formula	space group	system	functional	result
Sn₃U	Pm3̄m	-	PBE	net moment 0.00 μB per atom
ordered Rb₀.₂₅Li₀.₇₅F	I4̄2m	-	r2SCANh	volume 12.7 Å³ per atom
LiS₂Y	R3̄m	-	r²SCAN	bulk modulus 51 GPa
Tl6Ni5O2(PO4)4	P-1	-	r2SCAN+U	energy of formation -1.73 eV per atom
NaO₂Ta	P6̄m2	-	HSE06	net moment 0.00 μB per atom
Cu₂F₅Rb	C2/c	element: Cu	r2SCAN+U+V (U and V by linear response)	largest moment of an atom by r2SCAN+U+V 0.83 μB
Ag₃O₈P₂Ra	C2/m	-	r²SCAN	net moment 0.00 μB per atom
Ca₅Sn₃	P6₃/mcm	-	r²SCAN	net moment 0.00 μB per atom